DFT results

| compound | case | method | remark | result |
|---|---|---|---|---|
| gaseous EtSH | name: ethanethiol | r2SCAN-D4//ωB97X-D3(BJ) | - | IP_ad 9.00 eV |
| gaseous GaClI2 | name: chlorodiiodogallium | CCSD(T)//ωB97X-D3(BJ) | not checked against measurements | IP_ad 9.63 eV; EA_adiab 2.03 eV |
| gaseous MoCl5(NHtBu) | name: (tert-butylamido)pentachloromolybdenum | B2GP-PLYP-D3(BJ)//ωB97X-D3(BJ) | not checked against measurements; the neutral has a lower form; the ion is at best metastable | adiabatic IP (cation undergoes rearrangement) 8.53 eV |
| gaseous SnCl2(NSi2H6) | name: dichloro(disilylamido)tin | ωB97M-V//ωB97X-D3(BJ) | not checked against measurements | IP_ad 7.91 eV |
| gaseous SnH2(SiMe3) | name: dihydrido(trimethylsilyl)tin | ωB97M-V//ωB97X-D3(BJ) | not checked against measurements | IP_ad 6.59 eV |
| gaseous HOCO | name: hydroxyformyl radical | PBE0-D3(BJ)//ωB97X-D3(BJ) | - | IP_ad 8.09 eV |
| gaseous IrBr3 | name: iridium tribromide | CCSD(T)//ωB97X-D3(BJ) | not checked against measurements; a ground state's spin is unsure | IP_ad 9.14 eV; EA_adiab 3.44 eV; negative-ion vertical detachment energy 3.56 eV |
| gaseous HO2 | name: hydroperoxyl radical | CCSD(T)//ωB97X-D3(BJ) | - | IP_ad 11.30 eV; EA_adiab 1.03 eV |